Computed values

- amorphous HfO$_2$ with a surface F density of 6.7 nm⁻², reaction [C6H6N]H* + Ru(EtCp)2 → [C6H6N]Ru(EtCp)* + EtCpH (Ru(EtCp)2 = bis(ethylcyclopentadienyl)ruthenium) at a full inhibitor layer of aniline (bound by aniline → aniline*; 3.3 per nm²), 1.19 nm² supercell, gas pressure 10 Pa: transition-state theory on r2SCAN+rVV10 (remark: not checked against measurements; a higher saddle may lie on the way; a spectator ligand has slipped on or left its metal; one patch of a glass that a learned potential made; the slab has a lower form; with estimated vibrations) Arrhenius activation energy of the reaction from the adsorbed state (250 °C) 4.39 eV, log10 of the prefactor of the reaction from the adsorbed state in s⁻¹ (250 °C) 13.3, log10 of the rate constant of the reaction from the adsorbed state in s⁻¹ (250 °C) -28.9, log10 of the reverse rate constant in s⁻¹ (250 °C) 5.4, log10 of the reaction probability per collision (250 °C) -40.0
- clean W(110), reaction SiH2(NEt2)2 → SiH(NEt2)2* + H* (SiH2(NEt2)2 = bis(diethylamino)silane) at a full inhibitor layer of aniline (bound by aniline → C6H6N* + ½ H2; 2.7 per nm²), 1.48 nm² supercell, gas pressure 10 Pa: transition-state theory on rev-vdW-DF2//r2SCAN+rVV10 (remark: not checked against measurements; from a constrained structure, not a true saddle; the top may be a constrained point on the way into the layer; with estimated vibrations) Arrhenius activation energy of the reaction from the adsorbed state (250 °C) 0.62 eV, log10 of the rate constant of the reaction from the adsorbed state in s⁻¹ (250 °C) 6.3, log10 of the reverse rate constant in s⁻¹ (250 °C) 9.8, log10 of the reaction probability per collision (250 °C) -6.3
- amorphous SiO2 with 4.1 OH per nm², carrying the product of O-H* + Ru(acac)2(CO)2 → O-Ru(acac)(CO)2* + Hacac, reaction Ru(acac)(CO)2* + H2 → RuH(CO)2* + Hacac, 1.45 nm² supercell, gas pressure 10 Pa: transition-state theory on r2SCAN+rVV10 (remark: not checked against measurements; one patch of a glass that a learned potential made; the precursor's own reaction is doubtful; the slab has a lower form) Arrhenius activation energy of the reaction from the adsorbed state (250 °C) 0.78 eV, log10 of the prefactor of the reaction from the adsorbed state in s⁻¹ (250 °C) 12.2, log10 of the rate constant of the reaction from the adsorbed state in s⁻¹ (250 °C) 4.7, log10 of the reverse rate constant in s⁻¹ (250 °C) 4.0, Arrhenius activation energy of desorption of the gaseous product (250 °C) 1.48 eV, log10 of the prefactor of desorption of the gaseous product in s⁻¹ (250 °C) 18.4